Calculated properties

| formula | space group | functional | remark | result |
|---|---|---|---|---|
| Ba1 O8 P2 Sn1 | P-3 | r²SCAN | - | highest polar longitudinal optical phonon frequency 1179 cm-1 |
| β-silver gallium oxide | - | r²SCAN | By 300 K the gap moves by over half of itself, which is too much for a theory of second order | one-dimensional root-mean-square displacement of oxygen at 0 K 6.0 pm; one-dimensional root-mean-square displacement of oxygen at 300 K 11.7 pm; one-dimensional root-mean-square displacement of gallium at 0 K 4.0 pm; one-dimensional root-mean-square displacement of gallium at 300 K 9.7 pm; one-dimensional root-mean-square displacement of silver at 0 K 5.2 pm; one-dimensional root-mean-square displacement of silver at 300 K 15.2 pm |